Calculated properties

We ran r2SCAN meta-GGA on RhLaPF (P4/nmm) and found that its closest Rh–P contact distance is 2.38 Å and its closest La–F contact distance is 2.57 Å. We ran r2SCAN meta-GGA on NiSc6Ge2 (P-62m) and found that its principal EFG component Vzz at the Ni site is 5.99 ×10²¹ V/m², its electric field gradient asymmetry η at the nickel nucleus is 0.00, its magnitude of the Ni quadrupole coupling constant is 23.4 MHz, its highest pure quadrupole resonance frequency of nickel is 11.7 MHz, its principal EFG component Vzz at the Ge site is 4.03 ×10²¹ V/m² and its electric field gradient asymmetry η at the germanium nucleus is 0.00.